DFT results

r2SCAN+rVV10 predicts that Gd incorporated on the Cd sublattice in zincblende cadmium telluride (F-43m, cubic) has a Bader charge on Gd for defect charge state q = +1 of 1.74 e.

r2SCAN+rVV10 predicts that Gd on Pb's site in galena (PbS) (Fm-3m) has a Bader charge on Gd for defect charge state q = +1 of 1.94 e.